Task: estimate the r²SCAN result for a chemically disordered alloy of ZrGe<sub>x</sub>Si<sub>1−x</sub>O<sub>4</sub> (x = 0.25) (I4<sub>1</sub>/a).
Answer: mixing energy 3.1 meV/atom, interaction parameter 0.099 eV per shared site, density 5.37 g/cm³ and volume above Vegard's law 0.1 %